CsCl-type cobalt monoaluminide | r2SCAN meta-GGA | elastic constant C66: 161 GPa
LaNiO2 [P4/mmm] | r2SCAN meta-GGA | elastic constant C66: 89.8 GPa